Simulation summary

the reaction Ir(MeCp)(cod)* → Ir(cyclo[C(CH2)CHCHCHCH])(cod)* + H* on Ir(111) precovered with 1.2 (MeCp) per nm², 1.61 nm² cell, cod: 1,5-cyclooctadiene | rev-vdW-DF2 | C-H bond length in the transition state (breaking bond) 1.43 Å | transition-state imaginary-mode wavenumber with immobile slab atoms, sign dropped 825 1/cm | Bader charge on the adsorbate in the transition state (net) 0.18 e | ΔZPE‡ (forward) -0.10 eV
gas-phase reaction HCl + cyclo[NHSiH2NHSiH2] → NH2SiH2NHSiH2Cl, second reactant: a molecular model of a silazane ring of two Si; surface modeled: silicon nitride | PW6B95-D3(BJ)//ωB97X-D3(BJ) (remark: not checked against measurements; a structure keeps a stray imaginary mode) | activation enthalpy at 298 K relative to the separated reactants on the singlet surface 17.5 kJ mol⁻¹
underdense amorphous InGaZnO4 of density 4.75 g/cm³, Ga atom (bonded to 5 O; to 4 O without the defect; 2.87 Å from the defect) at interstitial H (charge -1; as a hydroxyl; nearest metals Zn at 2.3 Å, In at 2.6 Å, In at 2.7 Å, In at 2.8 Å and Ga at 2.9 Å) | r²SCAN (remark: such values missed their lab check; a learned potential made the glass; metals trap two of the electrons, and in HSE06 such forms are almost never as stable as charge +1; includes a lasting rearrangement of the glass) | C_Q (e²qQ/h) of ⁷¹Ga 16.0 MHz | η_Q 0.85
SiMe3(NHSiMe3) adsorbed on amorphous Al2O3 with 7.2 F per nm², coverage 0.45 per nm², intact | RPBE-D3//r²SCAN+rVV10 (remark: not checked against measurements; one small patch, and a learned potential made the glass; the surface is metastable, as it has a lower form; a bond of the surface opens) | adsorbate binding energy E_b (more negative = stronger binding) -1.80 eV
t-phase ZrO2 (P42/nmc) doped with 3.12% Ta (cation-site basis) and 1.56% N (anion-site basis), stress-free, one quasi-random Zr31TaO63N cell | HSE (remark: the same calculation in r2SCAN+rVV10 missed its lab check) | average clamped static dielectric constant 55.5 | lowest principal clamped static permittivity ε^S 18.8 | intermediate principal component of the static permittivity tensor (clamped) 70.9 | largest eigenvalue of the static dielectric tensor at fixed strain 76.9
CH2C(C)C adsorbed on Ru(0001) | r²SCAN+rVV10//rev-vdW-DF2 (remark: the same calculation in rev-vdW-DF2 missed its lab check) | formation energy relative to CH4(g) and H2(g) 5.17 eV
SiO2(101) (α-cristobalite, 4.9 NH2/nm²), reaction N-H* + AlCl3 → N-AlCl2* + HCl (first ligand exchange), 1.63 nm² cell | r²SCAN+rVV10 (remark: this method missed its lab check on barriers; a higher saddle may lie on the way; the surface is metastable, as it has a lower form) | surface reaction barrier from the adsorbed reactant, E_act 1.11 eV | transition state energy with respect to the isolated reactants -1.23 eV | E_b,rev referenced to the adsorbed products 0.19 eV | effective energy barrier including the desorption step (largest climb from any state to any later state) 1.43 eV
an interstitial O2 molecule in amorphous In-Zn oxide (In:Zn = 1:2), at a site beside a void where it rests at charge 0 as a triplet O2 molecule, with O bonded to no metal, and O bonded to no metal, Fermi level at the conduction band minimum, against O2 gas | DD-PBE0 (remark: a learned potential made the glass; not checked against measurements, and a related check on crystals missed; without dispersion; one site in one model) | E_f (q = 0) 1.25 eV | E_f (q = -1) 0.41 eV | E_f (q = -2) -0.61 eV